1. Cl/Ge(100)-(2×1) (1 ML, one Cl per dimer atom), N atom (in C8H24HfN4; bonded to 2 C and Hf, and to Ge of the surface) of reacted Hf(NMe2)4 (turned into C8H24ClHfN4 (with Cl from the slab, on Ge)), areal coverage of 0.78 per square nanometer: r2SCAN+rVV10 (remark: other products may be lower) r(N-C) 1.48 angstrom, r(N-Hf) 2.46 angstrom, distance from adsorbate N to the bonded surface Ge atom 1.96 angstrom, height h above the top non-H atom of the adsorbate-free slab -0.2 angstrom